DFT results

[HSE06-D3(BJ)//r2SCAN+rVV10] Si(100)-(2×1), with one F on each dimer atom, etch step (*Ge)SiF3 → *GeF + SiF2(g) (SiF2 leaving; once the site has reacted with 2 F2; Ge in place of three of the site's Si neighbours), 1.18 nm² cell (remark: r2SCAN+rVV10 missed its lab check on desorption): reaction energy to the separated products = 3.38 eV, desorption energy (E_des) of the gas-phase product = 0.55 eV
[r2SCAN meta-GGA] MgO (Fm-3m), N on O's site: minimum N–Mg interatomic distance in charge state +2 = 2.23 angstrom, nitrogen displacement from the lattice site in the +2 charge state = 0.00 angstrom, minimum N–Mg interatomic distance in charge state +1 = 2.20 angstrom, nitrogen displacement from the lattice site in the +1 charge state = 0.00 angstrom
[r2SCAN ΔSCF on r2SCAN+rVV10 geometries] β-Si₃N₄(0001) (6.0 NH₂/nm², 6.0 NH/nm²), C atom (in C4H10Al; bonded to 3 H and C; one of 2 alike) of the adsorbed product of the step N-H* + AlEt3 → N-AlEt2* + C2H6, adsorbate coverage of 0.67 per nm² (remark: its lab check passed, but had no case like this; the product may have lower forms): C 1s BE (vs. E_vac of the adsorbate-free surface, one-point calibration to experiment) = 288.58 eV
[r2SCAN+rVV10//rev-vdW-DF2] C2H6 adsorbed on Si/Ti-terminated C54-TiSi2(131) (axes a < b < c) (remark: the same calculation in rev-vdW-DF2 missed its lab check): adsorption energy (negative values indicate binding) = -0.65 eV, formation energy relative to CH₄(g) and H₂(g) = 0.15 eV